Simulation summary

We ran RPBE//rev-vdW-DF2 on the reaction MoO2Cl2* → MoOCl2* + O* on Mo(110) precovered with 3.6 CH3 per nm² (1.12 nm² cell) and found that its transition-state energy relative to the adsorbed reactant is 0.02 eV.

We ran r2SCAN+rVV10//rev-vdW-DF2 on cyclo[C(CH2CH3)(SiCl)CHCHCHCH]* → EtCp* + SiCl* on Co/Si-terminated CoSi2(110) (remark: the same calculation in rev-vdW-DF2 missed its lab check) and found that its transition-state energy relative to the adsorbed reactant is 0.68 eV.

We ran rev-vdW-DF2 on the reaction Rh(Cp)* → Rh(cyclo[CCHCHCHCH])* + H* on Al/Rh-terminated RhAl(110) precovered with 2.0 Al(CH3) per nm² (1.01 nm² cell) (remark: this method missed its lab check on clean surfaces' barriers) and found that its transition-state energy relative to the adsorbed reactant is 1.11 eV and its ΔE_a,app (covered − clean), with gas-phase reference states is -1.17 eV.

When the reaction Hf(MeCp)2(CH3)* → Hf(MeCp)(CH3)* + (MeCp)* on Hf/N-terminated HfN(100) is calculated with rev-vdW-DF2 (remark: this method missed its lab check; DFT didn't follow the whole path), the transition-state energy relative to the adsorbed reactant is 0.92 eV.

When the reaction Ru(C2H5)Cp(CO)2* → Ru(C2H4)Cp(CO)2* + H* on Ru(10-15) precovered with 11.8 H per nm² (1.69 nm² cell) is calculated with RPBE//rev-vdW-DF2 (remark: the barrier may be too high, as the path starts above the reactants' lowest state; the reactant is unbound in this method, so this means little), the transition-state energy relative to the adsorbed reactant is 1.50 eV.

We ran r2SCAN+rVV10//rev-vdW-DF2 on the surface reaction CCCHCO_ads → CHCC_ads + CO_ads over Ir(100) (remark: the same calculation in rev-vdW-DF2 missed its lab check) and found that its transition-state energy relative to the adsorbed reactant is 0.85 eV.

When the reaction AlH2(N(CH3)2)* → AlH2* + N(CH3)2* on Al-terminated Ni2Al3(10-11) is calculated with optB88-vdW//rev-vdW-DF2 (remark: the same calculation in rev-vdW-DF2 missed its lab check; only an estimate, as no saddle converged), the transition-state energy relative to the adsorbed reactant is 0.76 eV and the transition-state energy relative to the gas-phase reactant is -1.94 eV.

We ran r2SCAN+rVV10//rev-vdW-DF2 on the reaction Al(CH3)* → Al* + CH3* on Al-terminated γ-TiAl(110) precovered with 11.0 C per nm² (1.37 nm² of surface per periodic cell) (remark: the same calculation in rev-vdW-DF2 missed its lab check on clean surfaces' barriers; the surface itself rearranges; the layer rearranges into a lower form than its reference; the layer has a lower arrangement that the search missed; the saddle has no imaginary mode on a rigid slab; counts from the reactant's rearranged layer; may include a further rebuilding of the surface; the slab's lower magnetic state isn't used) and found that its transition-state energy relative to the adsorbed reactant is 1.22 eV.

When the reaction Al(CH3)2Cl* → Al(CH3)2* + Cl* on Al/Sc-terminated Al3Sc(111) precovered with 3.0 (Cp) per nm² (2.03 nm² of surface per periodic cell) is calculated with r2SCAN+rVV10//rev-vdW-DF2 (remark: the same calculation in rev-vdW-DF2 missed its lab check on clean surfaces' barriers; the surface itself rearranges; the saddle has no imaginary mode on a rigid slab; may include a further rebuilding of the surface), the transition-state energy relative to the adsorbed reactant is 0.32 eV.

We ran r2SCAN+rVV10//rev-vdW-DF2 on N2H4* → 2 NH2* on CO-precovered Rh(111) (9.9 CO/nm²) (1.01 nm² of surface per periodic cell) (remark: the same calculation in rev-vdW-DF2 missed its lab check on clean surfaces' barriers; the slab's lower magnetic state isn't used) and found that its transition-state energy relative to the adsorbed reactant is 1.40 eV, its reverse activation energy relative to the separately adsorbed products is 1.65 eV and its ΔE_a,app (covered − clean), with gas-phase reference states is 0.27 eV.

We ran optB88-vdW//rev-vdW-DF2 on N atom transfer from adsorbed CH2CH(CH2)N to the Al-terminated NiAl(100) surface, leaving CH2CHCH2* (remark: the same calculation in rev-vdW-DF2 missed its lab check) and found that its transition-state energy relative to the adsorbed reactant is 1.08 eV.

We ran optB88-vdW//rev-vdW-DF2 on the reaction SiN(CH3)2* → N(CH3)2* + Si* on Sc/Si-terminated ScSi(010) (axes c < a < b) (remark: the same calculation in rev-vdW-DF2 missed its lab check) and found that its transition-state energy relative to the adsorbed reactant is 0.33 eV.

When the reaction SiH3Cl* → SiH3* + Cl* on Si-terminated IrSi(011) (axes b < a < c) precovered with 4.4 PF3 per nm² (1.57 nm² of surface per periodic cell) is calculated with rev-vdW-DF2 (remark: this method missed its lab check on clean surfaces' barriers; only an estimate, as no saddle converged), the transition-state energy relative to the adsorbed reactant is 0.50 eV and the transition-state energy relative to the gas-phase reactant is 0.22 eV.

When CH2C(CH)N* → CH2CCH* + N* on Al/Cu-terminated θ-CuAl2(101) is calculated with optB88-vdW//rev-vdW-DF2 (remark: the same calculation in rev-vdW-DF2 missed its lab check; the surface itself rearranges), the transition-state energy relative to the adsorbed reactant is 0.92 eV.

We ran RPBE//rev-vdW-DF2 on the splitting of surface-bound SiCl2F2 into surface-bound SiCl2F and one fluorine adatom on the nickel/silicon-terminated (010) face of NiSi (b the shortest axis, c the longest) (remark: the path may rise further; only an estimate, as no saddle converged; the reactant is unbound in this method, so this means little) and found that its transition-state energy relative to the adsorbed reactant is 1.06 eV.

When CH3CHCH2* dissociation to CH3CHCH* + H* on the Ti5Si3(0001) surface exposing both Si and Ti is calculated with rev-vdW-DF2 (remark: this method missed its lab check; the program warned about an electronic state), the transition-state energy relative to the adsorbed reactant is 0.65 eV and the transition-state energy relative to the gas-phase reactant is -1.21 eV.

When the reaction Ru(Me-amd)2(CO)2* → Ru(Me-amd)2(CO)* + CO* on Al-terminated RuAl(100) precovered with 1.9 CH3CH(CH2)CH3 per nm² (1.61 nm² cell, Me-amd: N,N'-dimethylacetamidinate) is calculated with optB88-vdW//rev-vdW-DF2 (remark: the same calculation in rev-vdW-DF2 missed its lab check on clean surfaces' barriers; the saddle has no imaginary mode on a rigid slab; DFT didn't follow the whole path), the transition-state energy relative to the adsorbed reactant is 0.54 eV and the transition-state energy relative to the gas-phase reactant is -2.38 eV.

We ran RPBE//rev-vdW-DF2 on HCHO* → HCO* + H*, Al/Cu-terminated η2-CuAl(001), axes b < c < a and found that its transition-state energy relative to the adsorbed reactant is 0.88 eV and its transition-state energy relative to the gas-phase reactant is -0.71 eV.

When the TiSi2(131) surface step Ti(CH3)Cl3(ad) → Ti(CH3)Cl2(ad) + Cl(ad) (Strukturbericht C54, Si/Ti-terminated, cell edges a < b < c) is calculated with optB88-vdW//rev-vdW-DF2 (remark: the same calculation in rev-vdW-DF2 missed its lab check; the barrier may be too low, as DFT didn't follow the whole path; it probably has a faster way to split), the transition-state energy relative to the adsorbed reactant is 0.17 eV and the transition-state energy relative to the gas-phase reactant is -2.96 eV.

We ran optB88-vdW//rev-vdW-DF2 on the SiHCl3* → SiCl3* + H* step on Co/Si-terminated CoSi(100) carrying 3.2 preadsorbed N,N'-dimethylacetamidinate (Me-amd) ligands per nm² (1.56 nm² cell, Me-amd: N,N'-dimethylacetamidinate) (remark: the same calculation in rev-vdW-DF2 missed its lab check on clean surfaces' barriers; the layer has a lower arrangement that the search missed; a lower path may have been missed; the saddle is mainly another motion than the bond's breaking) and found that its transition-state energy relative to the adsorbed reactant is 0.72 eV and its transition-state energy relative to the gas-phase reactant is -0.01 eV.

We ran rev-vdW-DF2 on the reaction cyclo[CCCH2CHCCHCH2CH]* → cyclo[CCCHCH2CHCCHCH]* + H* on Pt(111) (remark: this method missed its lab check) and found that its transition-state energy relative to the adsorbed reactant is 1.05 eV.

When the reaction Ni(CH2CHCH2)(Cp)* → Ni(cyclo[CCHCHCHCH])(CH2CHCH2)* + H* on Si-terminated NiSi2(111) precovered with 5.2 H per nm² (1.15 nm² of surface per periodic cell) is calculated with optB88-vdW//rev-vdW-DF2 (remark: the same calculation in rev-vdW-DF2 missed its lab check on clean surfaces' barriers; DFT didn't follow the whole path), the transition-state energy relative to the adsorbed reactant is 0.98 eV, the transition-state energy relative to the gas-phase reactant is -0.68 eV and the ΔE_a,app (covered − clean), with gas-phase reference states is 0.14 eV.

We ran rev-vdW-DF2 on SiH3N(CH3)2_ad → N(CH3)2_ad + SiH3_ad on Br-precovered NbSi2(10-12) (Si-term., 6.5 Br_ad/nm²) (1.53 nm² of surface per periodic cell) (remark: this method missed its lab check on clean surfaces' barriers; the surface itself rearranges) and found that its transition-state energy relative to the adsorbed reactant is 1.79 eV and its transition-state energy relative to the gas-phase reactant is 1.38 eV.

When the reaction AlHF* → AlH* + F* on Al-terminated D023-ZrAl3(110) is calculated with optB88-vdW//rev-vdW-DF2 (remark: the same calculation in rev-vdW-DF2 missed its lab check), the transition-state energy relative to the adsorbed reactant is 0.45 eV.